First-principles data

PBEsol run on cubic SrRuO3 (#221) finished: unit-cell edge length a = 3.912 Å, ρ_calc = 6.564 g cm⁻³, average nearest-neighbor distance = 2.118 Å [lab value: SrRuO3 (orthorhombic, Pnma): density = 6.484 g/cm³]
HSE06 run on trigonal ScInGa2O6 (#164), biaxial ε_∥ = +2%, (0001) plane finished: calculated bandgap energy = 3.58 eV
LDA run on orthorhombic HfGeO4 (#65) finished: calculated minimum direct band gap = 1.417 eV
SevenNet-0 (machine-learned potential) run on trigonal Al4PBi2Sb (#156) finished: c44 = 16.34 GPa, Poisson's ratio (Voigt–Reuss–Hill average) = 0.345, speed of sound (longitudinal, polycrystalline) = 3.747 km s⁻¹, transverse elastic wave velocity in the polycrystal = 1.823 km s⁻¹, Debye temperature from elastic constants = 198.4 K